First-principles data

Task: estimate the r²SCAN result for Cr at the (11-24)[1-100] symmetric tilt grain boundary of hcp Ru (1 solute atom per 0.65 nm²) (remark: this method missed its lab check).
Answer: impurity segregation energy from substitutional solution in bulk ruthenium, energetically most favourable site (negative if bound) -0.32 eV